PBEsol on rescaled r²SCAN geometries run on NiSi (Pnma), Ge-C pair (Ge on Si's site and C off-centre on a vacant Ni site), MnP type structure, 96-site supercell, 3.41 Å apart, on lattice sites 3.93 Å apart, sharing 1 host neighbour, C beside 4 Si and 1 Ni (remark: not checked against measurements; may include binding to the vacancy beside C) finished: pair binding energy (positive when binding is favorable) = 0.024 eV
RPBE on rescaled r²SCAN geometries run on cubic Mo (molybdenum) (Im-3m), substitutional Al-Cl pair (both on Mo sites), 108-site cell, d = 5.13 Å (sites 5.23 Å apart), no host neighbours in common (remark: the same calculation in r2SCAN missed its lab check on indium's pairs in Cu and Ag; may not be converged with the k-mesh) finished: pair binding energy (positive when binding is favorable) = -0.017 eV